Zr2Co12Si7 (P-6) by r2SCAN → heat of formation -0.5 eV/atom
Cd2TeSe (P-4m2) by r2SCAN+rVV10 → heat of formation -0.6 eV/atom